DFT results

SG4 gives a (100) slab of Ni6SiS2 (space group I4mm) (t_film = 6.9 Å) a workfunction of 4.7 eV.

r2SCAN predicts that Mn substituting for Cu in CsCu3O2 (space group P-3m1) (1 in 18) has a ΔE_sub of -0.3 eV.

PET-OMat-S (machine-learned potential) predicts that a neutral vacant C site (site 2 of 3) in Hf6C5O (space group C2/m) (supercell size: 36 atoms, reference: pure elements) has an E_form of 2.2 eV.

PBEsol gives a neutral O interstitial in BiCu4P10 (space group R3m) (calculated in a cell of 30 atoms) a D(E) averaged from about 0.4 eV below to about 0.4 eV above E_F of 0.065 states/eV per atom.

PBEsol gives a (111) film of Ir3Rh (about 9 Å thick, with Co for the outermost Rh) (remark: doubtful) a magnetization M of 0.2 Bohr magnetons per atom.

Stillinger-Weber (force field) gives a (11-20) slab of Hg3CdS2Te2 (space group R3m) (t_film = 10.9 Å) a surface energy γ of 0.5 J m-2.

HSE06 gives In substituting for Al in lanthanum aluminium oxide (space group Imma) (1 in every 12 substituted) a calculated max. energy gap near E_F of 5.295 eV and a calculated energy gap between occupied and unoccupied states of 5.295 eV. As measured, undoped LaAlO3 (perovskite) has a band gap of 5.6 eV (d-state bandgap).

vdW-DF3-opt1 gives GaNiV (space group I4mm) a D(E) averaged from about 0.2 eV below to about 0.2 eV above E_F of 0.695 states/eV per atom and an average v_F of 2.824 10⁵ m/s.

PBEsol predicts that a (0001) slab of Hg3Sr (space group P6_3/mmc) (t_film = 5.1 Å) has a surface energy γ of 0.6 J m-2.

PBEsol gives Sn2Zn3MgSO7 (space group P1) (far configuration) (remark: doubtful: the cells may differ in a second way, such as a distortion that only some of them made, so their differences needn't come from the stated change) a calculated max. energy gap near E_F of 0.852 eV and a calculated energy gap between occupied and unoccupied states of 0.852 eV.

HSE06 predicts that a neutral Ba vacancy (8-fold site) in Ba5Au2Ga (space group I4/mcm) (32-atom cell, from the pure elements) (remark: doubtful: it includes the strain energy of another functional's geometry) has an E_form of 0.9 eV.

PET-MAD-S 1.6 (machine-learned potential) gives a neutral vacant N site (site 1 of 4) in AlScY6N8 (space group P2/m) (supercell size: 32 atoms, reference: pure elements) an E_form of 3.6 eV.